PBEsol at r2SCAN's lattice gives the ($\mathrm{F_{O}}$ + $\mathrm{B_{Be}}$) complex in wurtzite BeO (P6$_3$mc, no. 186) (charge state 0, C1 symmetry) a minimum B-O bond distance at the defect site of 1.474 Å and an average F–Be bond length over 3 bonds to the defect F of 1.694 Å.